Within GFN1-xTB (tight binding), BN (P-6m2) (+2% uniaxial strain along [1-100]) is found to have an energy relative to the unstrained cell of 8.658 meV/atom and a uniaxial stress, positive in tension of 14.86 GPa.

Within PBEsol, stannite Cu2CdSiTe4 (I-42m) (+1.2% biaxial strain in the (110) plane) is found to have an energy relative to the unstrained cell of 2.330 meV/atom and a mean in-plane stress, positive in tension of 1.166 GPa.

PtPdNi2SiGe3 (Pm) (-0.8% uniaxial strain along [001]) was studied in SevenNet-l3i5 (machine-learned potential), where its energy relative to the unstrained cell equals 0.125 meV/atom and its uniaxial stress, positive in tension equals -0.321 GPa.

2H-SrNiO3 (+0.8% isotropic strain within the (11-20) plane) was studied in PET-MAD-S 1.6 (machine-learned potential), where its energy relative to the unstrained cell equals 1.268 meV/atom and its mean in-plane stress, positive in tension equals 2.052 GPa.

LiCrO2 (C2/m, monoclinic) (biaxially strained by +1.5% in the (001) plane, cell otherwise fixed) was studied in MACE-MPA-0 (machine-learned potential) (remark: doubtful), where its energy relative to the unstrained cell equals 4.854 meV/atom and its mean in-plane stress, positive in tension equals 5.337 GPa.

LaAg2O4 (I4_1/a, tetragonal) (+0.75% isotropic strain within the (001) plane) was studied in PBEsol, where its energy relative to the unstrained cell equals 0.639 meV/atom and its mean in-plane stress, positive in tension equals 1.237 GPa.

Within HSE06, BaHfAsPO8 (Cm) (+2.4% biaxial strain in the (100) plane) (remark: doubtful: two programs disagree under PBEsol) is found to have an energy relative to the unstrained cell of 7.372 meV/atom.

Pd8Te (I4/mmm) (+2.25% uniaxial strain along [110]) was studied in MACE-MPA-0 (machine-learned potential), where its energy relative to the unstrained cell equals 1.103 meV/atom and its uniaxial stress, positive in tension equals 1.030 GPa.

Within PET-OMat-S+D3(BJ) (machine-learned potential), K5AgO2Se (P4/mmm, tetragonal) (uniaxial strain ε = +2% along [001]) is found to have an energy relative to the unstrained cell of 1.764 meV/atom and a uniaxial stress, positive in tension of 0.936 GPa.

Ba6Se4S (C2/m, monoclinic) (biaxially strained by +2% in the (100) plane, cell otherwise fixed) was studied in PBEsol, where its energy relative to the unstrained cell equals 5.965 meV/atom and its mean in-plane stress, positive in tension equals 1.354 GPa.

Cu2CdSnTe4 (I-42m, tetragonal) (+1.2% isotropic strain within the (110) plane) was studied in BEEF-vdW, where its energy relative to the unstrained cell equals 1.901 meV/atom and its mean in-plane stress, positive in tension equals 0.821 GPa.

Cd2Zn3S2Te3 (R3m) (-1% biaxial strain in the (0001) plane) was studied in PBEsol, where its energy relative to the unstrained cell equals 1.809 meV/atom and its mean in-plane stress, positive in tension equals -0.966 GPa.